First-principles data

ZrTi2Sn2Se10 (space group C2/m), sheet, 2 layers | rVV10 | ionization potential 5.72 eV
GeSi8C (11-20) surface (space group R3m), 3.7-Å-thick slab | HSE06 | ionization potential 5.50 eV
CrAlF6 (11-20) surface (space group R-3), 5.0-Å-thick slab | PBEsol | ionization potential 7.48 eV
BaSrCuGe, slab model of the (11-20) surface, around 9 Å in thickness, indices relative to the ordered structure's axes, outermost Ba exchanged for Ca | r²SCAN | ionization potential 2.99 eV
LuBiO4 (001) surface (space group P21/c), 7.6-Å-thick slab | r²SCAN | ionization potential 6.50 eV
CmCl3 (space group P63/m), (10-10) surface, 6.4 Å film | PBEsol | ionization potential 7.43 eV
In2Ga2BAs5 (11-20) surface (space group R3m), 6.0-Å-thick slab | HSE06 | ionization potential 4.93 eV
Ga3Al2P3Sb2 (space group Imm2), (100) surface, 8.1 Å film | HSE06 | ionization potential 5.56 eV